Calculated properties

With DFT (PBEsol), we obtain for Zr(Hf) in intermetallic HfFe2 (space group Fd-3m) (12.5% Zr doping) a DOS within ~0.4 eV of E_F of 0.832 states/eV per atom, a spin polarization around the Fermi energy of -9.03 %, a cell spin magnetic moment of 25.15 μB and a largest atomic spin magnetic moment of 1.829 μB.
Calculations on the (100) surface of yttrium scandium nitride YScN2 (space group P4/nmm) (6.7 Å slab) with DFT (PBE) yield a theoretical minimum direct energy gap of 1.032 eV.